Computed values

Formula & Space group & Method & Remark & Bulk modulus [GPa] \\
\hline
NbTi$_2$N$_3$ & #71 & DFT-HSE06 & - & 324 \\
AlPd$_7$ & #225 & PET-OMat-S (machine-learned potential) & - & 162 \\
Al$_3$Co$_4$Si & #123 & MACE-MPA-0 (machine-learned potential) & - & 202 \\
Co$_2$MnS$_4$ & #2 & SevenNet-0 (machine-learned potential) & not the ground state & 64 \\
half-Heusler BiIrHf & - & DFT-r2SCAN & - & 152 \\
Ag2SiTeO6 & R3 & SevenNet-0 (machine-learned potential) & - & 95 \\
Sc3GaN & P63/mmc & DFT-PBEsol & - & 90 \\
Y2AuCu & P4/mmm & DFT-PBEsol & - & 88 \\
ZnGeN$_2$ & #166 & SevenNet-l3i5 (machine-learned potential) & - & 207 \\
IrRu$_7$ & #42 & DFT-PBEsol & - & 355 \\
Fe$_2$GaV & #123 & DFT-HSE06 & - & 244 \\
SnHgAg$_2$S$_2$TeSe & #8 & DFT-PBEsol & - & 52 \\